Simulation summary

Pb₂ZnWO₆ in I4/m, No. 87; HSE06; theoretical direct gap Eg,dir: 3.645 eV
MgZnSSe in R3m, -2% biaxial strain in the (10-10) plane; AM05; theoretical band gap: 2.1 eV
Y₃ZnGa₂ in I4/mmm, No. 139, under biaxial strain of +1.5% in the (001) plane; PBEsol; electronic density of states near the Fermi level (within about 0.4 eV): 0.606 states/eV per atom; elastic strain energy: 2.740 meV/atom; average in-plane stress (σxx + σyy)/2 (tensile > 0): 1.523 GPa
ZrVSi₂O₇ in C2, No. 5, spins antiparallel between neighbouring (001) planes; r²SCAN; mean atomic volume: 12 Å^3/atom
Fe₃Mn in P2/m, No. 10; BEEF-vdW; frequency of the lowest Γ-point optical mode (negative values denote imaginary frequencies): 171.5 1/cm
Eu2Zn7Al in P-4m2, +2% uniaxial strain along [110]; HSE06; mean atomic volume: 21 Å^3/atom
RuPd2NiSi4 in Pm, +1% uniaxial strain along [010]; r²SCAN; electronic density of states near the Fermi level (within about 0.2 eV): 0.228 states/eV per atom; elastic strain energy: 0.549 meV/atom; uniaxial stress (+ tensile, − compressive): 1.169 GPa
Ti₃Fe₂Pt in P4/mmm, No. 123; rSCAN; theoretical band gap: 0.0 eV
Ta₆VCrMn₈ in I4/mmm, No. 139; r²SCAN; theoretical band gap: 0.0 eV
Mg2Hg2SSe3 in R3m, -1.5% uniaxial strain along [1-100]; PET-OMAD-S (machine-learned potential); elastic strain energy: 0.717 meV/atom; uniaxial stress (+ tensile, − compressive): -0.560 GPa
Cs₂Li₄Ac₂BiSb₃ in Cm, No. 8; r2SCAN-L; theoretical direct gap Eg,dir: 1.040 eV
NbPt₂SSe₅ in P3m1, No. 156; PBEsol+DMFT; maximum PM-phase persistent d-shell moment: 0.323 μ_B; largest instantaneous d-shell magnetic moment: 1.718 μ_B; ratio of the quasiparticle effective mass to the band mass: 1.188
α-CF4 in C2/c, at 1 GPa; HSE06+D3 (remark: doubtful: the pseudopotential, basis or grid may have caused an error); theoretical direct gap Eg,dir: 12.17 eV
Ag7Zr6F31 in R-3, -0.5% uniaxial strain along [11-20]; GW (G0W0@r2SCAN); theoretical band gap: 5.8 eV
MgPtNiIn in F4̄3m, No. 216; vdW-DF3-opt2; electronic density of states near the Fermi level (within about 0.2 eV): 0.507 states/eV per atom; Fermi velocity averaged over the Fermi surface: 6.794 10⁵ m/s
Hf₂RuPdAs₂ in I4̄2d, No. 122; HSE06; formation energy: -1.0 eV per atom
Hf₄C₃S in Cmmm, No. 65; rMS-RPBEl; mean atomic volume: 14 Å^3/atom
Rb₄NaAgLi₂Te₄ in I4̄2m, No. 121; TPSSh; theoretical direct gap Eg,dir: 2.550 eV
LiMgPdSn-type CrFeCoGe; TM; theoretical band gap: 0.0 eV
Ga₂Al₄P₃Sb₃ in P4̄m2, No. 115, under biaxial strain of -3.6% in the (001) plane; HSE12s; theoretical band gap: 0.8 eV
PtCu₃Al₃ in R3m, No. 160; r²SCAN; electronic density of states near the Fermi level (within about 0.2 eV): 0.340 states/eV per atom
TaNbN2 in Cm, at 6 GPa; r²SCAN; mean atomic volume: 13 Å^3/atom
NiSi₂P₃ in Imm2, No. 44, -1.5% axial strain in the [001] direction; PBEsol; mean atomic volume: 17 Å^3/atom
MnAu₂Ag₆ in P1̄, No. 2, +1% axial strain in the [100] direction; r²SCAN; magnetic moment: 0.5 μB/atom